Simulation summary

Task: estimate the EV93 result for Sr6SeTe5 in C2/m, no. 12 (remark: doubtful).
Answer: conduction-band effective mass 0.40 m_e

Task: estimate the HSE06 result for ordered AgIn0.5Ga0.5Te2 in I-42m, no. 121.
Answer: conduction-band effective mass 0.07 m_e

Q: What does r²SCAN give for LiBa2CuP2 in P-6m2?
A: The conduction-band effective mass is 0.52 m_e.

Task: estimate the PBEsol result for Ag2HgSiSTe3 in Cm, no. 8.
Answer: conduction-band effective mass 0.09 m_e